Simulation summary

We ran r²SCAN+rVV10 on polar orthorhombic (Pca21) Hf0.5Zr0.5O2 with Ta on 3.12% of the cation sites and N on 1.56% of the anion sites (stress-free, one quasi-random Zr16Hf15TaO63N cell) (remark: not checked against measurements) and found that its Hill average of the bulk modulus, KH is 221 GPa and its G_VRH is 115 GPa.
When Cl⁻ formation from gaseous ReCl5 by electron-induced ion-pair dissociation, leaving ReCl4⁺ is calculated with B2GP-PLYP-D3(BJ)//ωB97X-D3(BJ) (remark: not checked against measurements), the thermochemical reaction threshold ΔE(0 K) is 7.35 eV.
When Ta(HN(CH3)2)(N(CH3)2)2N adsorbed on N-terminated ε-TaN(10-11) is calculated with rev-vdW-DF2, the d(Ta_ads–N_surf), shortest is 2.08 angstrom, the minimum Ta(ads)-Ta(surf) bond distance is 2.98 angstrom, the d(N_ads–Ta_surf), shortest is 2.04 angstrom, the longest Ta-N bond length in the adsorbate is 2.23 angstrom and the longest C-N bond length in the adsorbate is 1.48 angstrom.
We ran rev-vdW-DF2 on Mo(CO)2 adsorbed on Mo(110) precovered with 8.9 CO per nm² (1.12 nm² cell) (remark: this method missed its lab check on clean surfaces; an adsorbed state may be short-lived) and found that its formation energy taking Mo(s), CH4(g), H2O(g) and H2(g) as the reference states is 3.12 eV and its weakening of adsorption relative to the clean surface (positive if weaker) is 1.14 eV.
When tungsten on the silicon site in sinoite (Si2ON2) is calculated with G0W0 from r²SCAN + r²SCAN relaxation energies (remark: spin-orbit coupling matters here, and is left out; less sure for a partly filled d or f shell; the host's gap may be too narrow; not converged with the cell's size; not checked against measurements), the charge-state transition level (+2/+1) referenced to the VBM is 2.03 eV.
We ran r²SCAN+rVV10 on the band of the Al-O stretch of OH bonded to two Al (3 modes per cell) at the reacting site after the step O-H* + Hf(MeCp)2Me(OMe) → O-Hf(MeCp)2(OMe)* + CH4 on surface-hydroxylated α-Al2O3(0001) with bridge-bonded OH at an areal density of 15.3 nm⁻² (1.4 nm² cell) (remark: such values missed their lab check in r2SCAN+rVV10; the product may have lower forms) and found that its minimum harmonic wavenumber among the band's modes is 693 1/cm and its position of the band's highest-lying mode in the harmonic approximation is 724 1/cm.
When La_i in amorphous Ta4N5 (relaxed from the largest voids, mean over sites) is calculated with PBEsol on r²SCAN geometries (remark: the same calculation in r2SCAN missed its lab check; a learned potential made the glass; other atoms move most in some hops; the glass settled further at some sites; single hops understate the barrier to diffusion), the min Em (single hop) is 2.18 eV and the solution energy at the saddle point of the lowest-barrier hop, relative to bulk La is 0.70 eV.
When a cluster of 5 Ni atoms on TiN(111) where the next N layer is replaced in full by NH (lowest heaped or upright form) is calculated with r²SCAN+rVV10 (remark: an idealized termination), the shortest intracluster Ni–Ni distance is 2.20 angstrom, the shortest interatomic distance to N in the surface is 1.89 angstrom, the Bader charge transfer from the cluster to the support (positive when the cluster loses electrons) is 1.43 e, the Σm_Hirshfeld over the cluster atoms (spin only) is 3.7 μ_B and the cluster–support adhesion energy, E_adh (gas-phase cluster fixed in the adsorbed geometry as reference, positive for binding) is 7.41 eV.
We ran ωB97M-V//r²SCAN+rVV10 on the reaction N-H* + TiCl4 → N-TiCl3* + HCl at a full inhibitor layer of acetic acid (bound by AcOH + NH2* → C2H3O2* + NH3; 4.3 per nm²), less one molecule per cell, on amorphous Si3N4 with surface densities of 4.3 NH2 and 4.3 NH per nm² (1.16 nm² cell) (remark: not checked against measurements; its edge-sharing tetrahedra may be unusually reactive; one patch of a glass that a learned potential made; the slab has a lower form) and found that its transition-state energy relative to the separated reactants is -0.12 eV, its activation barrier relative to the adsorbed state is 1.40 eV, its ΔEr for forming the adsorbed products from the non-interacting reactants is -0.53 eV and its overall energy change of reaction from isolated reactants to isolated products is -0.50 eV.
We ran DFT-LDA on Pca2₁ HfO2 with 6.25% Sc on cation sites and 3.12% F on anion sites (stress-free, one quasi-random Hf30Sc2O62F2 cell, uniform polarization reversal with the polar and spacer layers swapping roles) (remark: not checked against measurements; another path to the same state is lower) and found that its energy barrier for polarization reversal is 143.3 meV per formula unit.
When gaseous WH4 (name: tungsten tetrahydride) is calculated with r²SCAN-D4//ωB97X-D3(BJ) (remark: the singlet is spin-contaminated, so the true gap is probably about twice this), the electronic energy difference (singlet minus triplet) is 0.49 eV.
We ran ωB97M-V/C-PCM//B3LYP-D4 on the aqueous cleavage of the Ga-O bond of Ga(OH)2(H2O)-OIn(OH)2(H2O) (a cluster model of an oxide of In, Ga, Zn or Sn, such as IGZO or ITO) by F⁻ (3 further explicit waters, etchant at 1 mol/L, a path on which the metal first binds the new group) (remark: this method missed its lab check; includes the metal's uptake of water; the metal may hold too few waters; forms with a further bridge, which can be much lower, were left out) and found that its ΔG of the reactant complex vs. separated reactants (25 °C) is -47.1 kJ mol⁻¹, its Gibbs energy of activation Δ‡G for TS1 measured from the isolated reactants (formation of the Ga-F bond, 25 °C) is -20.3 kJ mol⁻¹, its G(intermediate) − G(separated reactants) at 25 °C (bond intact, new non-aqua ligand on the metal) is -52.8 kJ mol⁻¹, its Gibbs free energy of TS2 (Ga–O bond cleavage) relative to the separated reactants at 25 °C is -34.4 kJ mol⁻¹ and its Gibbs energy ΔG of the post-reactive complex relative to the reactants at infinite separation (25 °C) is -41.9 kJ mol⁻¹.